## PbCsBr3 in I4/mcm, +1.6% biaxial strain parallel to (110), zero out-of-plane strain
r2SCAN results
average ε_∞: 3.936
polarization-averaged long-wavelength refractive index: 1.984

## CdSrO2 in Pnma
r2SCAN results
remark: doubtful
average ε_∞: 4.491
polarization-averaged long-wavelength refractive index: 2.119

## ZnLiCsSe2 in I-4m2
LDA results
average ε_∞: 5.377
polarization-averaged long-wavelength refractive index: 2.319
birefringence (n_e − n_o): -0.185

## BaSrSbF in P4/nmm
PBEsol results
remark: doubtful
average ε_∞: 6.989
polarization-averaged long-wavelength refractive index: 2.644